Computed values

Formula; Space group; Functional; Result
MnGa; I41/amd; DFT (r2SCAN); "real part of the dielectric function at 633 nm -0.36; imaginary permittivity ε″ at 633 nm 24"
Ba2AuIn2; C2/m; DFT (r2SCAN); worst-axis resistivity scaling figure of merit ρ0 × λ 47.3 ×10⁻¹⁶ Ω m²
V3O2F6; P-1; r2SCAN+U; "onset of opposite-spin states below the top of the valence band 2.42 eV; width of the fully spin-polarized energy window above the CBM 1.07 eV"
Ca2TaIr4Ga3; P-4m2; DFT (r2SCAN); worst-axis resistivity scaling figure of merit ρ0 × λ 45.6 ×10⁻¹⁶ Ω m²